{"formula": "methylated amorphous SiO2 (a model of SiOCH), with 2.8 Si-CH3 and 1.4 OH per nm²", "case": "reaction HexSH → C6H13S* + H* (by S-H scission, opening one of the surface's Si-O bonds; HexSH = hexanethiol), 1.45 nm² cell", "xc": "rev-vdW-DF2//r2SCAN+rVV10", "remark": "r2SCAN+rVV10 missed its lab check on barriers; one patch of a glass that a learned potential made; the slab may have a lower form", "surface reaction barrier starting from the adsorbed state [eV]": 1.75, "ETS − E(separated reactants) [eV]": 0.94}
{"formula": "Si(100)-(2×1), with one Cl on each dimer atom", "case": "etch step (*Si)2(*SiCl)CCl + HCl(g) → (*Si)(*SiCl)CHCl + *SiCl (HCl breaking the C-Si back bond; C in place of the reacting Si atom), 1.18 nm² cell", "xc": "HSE06-D3(BJ)//r2SCAN+rVV10 with a ωB97M-V cluster correction", "remark": "r2SCAN+rVV10 missed its lab check on barriers; a higher saddle may lie on the way", "E_act (adsorbed reactants → TS) [eV]": 2.18, "relative TS energy (separated reactants = 0) [eV]": 2.02, "back-reaction barrier [eV]": 2.30, "overall Ea (max. rise from any state to a later state) [eV]": 2.18}